Within PBEsol, MnYb2S4 in I4_1/amd (remark: 4f moments left out) is found to have a largest spin moment on one atom of 4.218 μB. Within r2SCAN, the (110) face of elpasolite CrNaRb2F6 (11.9 Å thick layer) is found to have a largest spin moment on one atom of 2.548 μB. The (110) face of FeRuTiGe in F-43m (4.2 Å thick layer) was studied in r2SCAN (remark: doubtful), where its largest spin moment on one atom equals 2.433 μB. The (001) face of VZnO3 in P-1 (10.0 Å thick layer) was studied in HSE06, where its largest spin moment on one atom equals 0.801 μB. A 2D sheet of InRuI6 in C2 (thickness 1 layer) was studied in PBEsol+SOC, where its largest spin moment on one atom equals 0.659 μB and its largest orbital moment on one atom, in size equals 0.208 μB. Within PBEsol+U, FeLa2LiO6 in R-3 (remark: not the ground state) is found to have a largest spin moment on one atom of 2.780 μB. V2Zn3MgO8 in R-3m was studied in BEEF-vdW, where its largest spin moment on one atom equals 0.985 μB. Within EV93, a Mo(Sn) center in SnSr2O4 in P4_2/ncm (site fraction 1/4) (remark: doubtful: differences from other cells or methods may come from unequal k-meshes, smearings or other settings) is found to have a largest spin moment on one atom of 1.624 μB. Within MS0, the (11-20) face of Ce2O2S in P-3m1 (3.9 Å thick layer) is found to have a largest spin moment on one atom of 0.881 μB. Within r²SCAN+rVV10, the (010) face of Cr2Ag2SiS6 in C2/m (5.1 Å thick layer) (remark: not the ground state) is found to have a largest spin moment on one atom of 3.059 μB. Within r²SCAN+D3(BJ), Bi substituting for Zr in Ba2ZrTiO6 in P4mm (1 in 4) is found to have a largest spin moment on one atom of 0.172 μB. Within HSEsol, the (110) face of Gd2Ge2O7 in C2/m (16.6 Å thick layer) is found to have a largest spin moment on one atom of 6.927 μB. Within HSE06, GdSbO4 in P2/c is found to have a largest spin moment on one atom of 6.927 μB. A V(Np)^{0} center in B1 NpS (cell size N_atoms = 32) was studied in HSE06, where its largest spin moment on one atom equals 3.542 μB. NdOBr in P4/nmm was studied in mBEEF, where its largest spin moment on one atom equals 2.840 μB. A S(Cl) center (site 2 of 2) in RbCl in R3m (12.5% S doping) was studied in LAK (remark: doubtful: differences from other cells or methods may come from unequal k-meshes, smearings or other settings), where its largest spin moment on one atom equals 0.522 μB. Within r2SCAN, AlFe2LaO6 in Imm2 is found to have a largest spin moment on one atom of 3.998 μB. Within r²SCAN+D3(BJ), a v(S)^{0} center (site 1 of 2) in VS2N3Br2 in P-1 (cell size N_atoms = 32) (remark: doubtful: differences from other cells or methods may come from unequal k-meshes, smearings or other settings) is found to have a largest spin moment on one atom of 1.282 μB. Mn2Rb3Br7 in I4/mmm was studied in r²SCAN+rVV10 (remark: not the ground state), where its largest spin moment on one atom equals 4.604 μB. The (110) surface of CrCu8 in I4/mmm (10.8 Å film) was studied in PBEsol (remark: doubtful: the result may have an error that comes from the set-up or the analysis), where its largest spin moment on one atom equals 3.029 μB. A V(Al)^{0} center (site 5 of 8) in Al8PAs3Sb4 in Pm (cell size N_atoms = 32) was studied in vdW-DF-cx, where its largest spin moment on one atom equals 0.131 μB. A Nb(V) center in VHfF6 in Fm-3m (site fraction 1/4) was studied in PBEsol, where its largest spin moment on one atom equals 2.337 μB. The (001) surface of KMnCl3 in P21/m (8.0 Å film) was studied in PBEsol (remark: not the ground state), where its largest spin moment on one atom equals 4.271 μB. Within r2SCAN, Te substituting for Br in RbCaBrI2 in P21/m (1 in 6) (remark: doubtful: the result may have an error that comes from the set-up or the analysis) is found to have a largest spin moment on one atom of 0.609 μB. IrBa3O6 in C2/m was studied in revTPSS, where its largest spin moment on one atom equals 1.595 μB. The (001) face of PtNi2F8 in C2/m (4.2 Å thick layer) was studied in PBEsol (remark: not the ground state), where its largest spin moment on one atom equals 1.586 μB. Within r²SCAN+D3(BJ), a V(Ca)^{0} center in portlandite CaH2O2 (cell size N_atoms = 45) (remark: doubtful: the result may have an error that comes from the set-up or the analysis) is found to have a largest spin moment on one atom of 0.109 μB. Within mBEEF, the (10-10) face of OsLiF6 in R-3 (4.6 Å thick layer) is found to have a largest spin moment on one atom of 2.255 μB. Within PBEsol, a neutral Bi-on-S antisite in KBiS2 in P-3m1 (36-atom cell) is found to have a largest spin moment on one atom of 0.149 μB. Within HISS, MoLaO4 in I4_1/amd is found to have a largest spin moment on one atom of 0.547 μB. Within HSEsol, a Mn(Ta) center (site 1 of 2) in 6R-TaS2 in R3m (site fraction 1/8) is found to have a largest spin moment on one atom of 4.010 μB. Within r2SCAN, the (110) surface of HfFe2Ge in Fm-3m (8.4 Å film) (remark: doubtful) is found to have a largest spin moment on one atom of 2.604 μB.